Calculated properties

Crystal; Space group; System; Method; Remark; Result
4H-SiC; P63mc; Cl on C's site, 4H polytype, hexagonal (h) C site, charge -1, no free-carrier scattering, averaged over directions; PBEsol (partly with r2SCAN force constants) + T-matrix and Boltzmann transport; "the same calculation in r2SCAN missed its lab check on dopants that give free carriers; the defect's scattering is probably a little low; from a small supercell, whose images affect the defect strongly"; "lattice heat conductivity for 1 × 10¹⁷ defects per cubic centimetre at 300 K 424 W/m-K; 300 K lattice thermal conductivity at a defect density of 1E18 cm-3 412 W/m-K; phonon contribution to the thermal conductivity at 300 K with 1 × 10¹⁹ defects per cm³ 336 W/m-K; lattice contribution to the thermal conductivity at 300 K with 1 × 10²⁰ defects per cm³ 187 W/m-K; 300 K lattice thermal conductivity at a defect density of 1E21 cm-3 86.3 W/m-K"
zinc indium gallium oxide (ZnInGaO4); R3m; Mn dopant on a Ga site, ordered supercell, charge state 0, 4 unpaired spins, 1E+20 defects/cc, isotropic average; r2SCAN + T-matrix and Boltzmann transport; "this method missed its lab check; leaves out scattering by the defect's spin or reorientation; the real, disordered material conducts heat much less well"; "lattice thermal conductivity at 300 K with defect scattering from the mass difference only 23.9 W/m-K; phonon thermal conductivity at 300 K with defect-induced force-constant changes but no mass difference 23.1 W/m-K"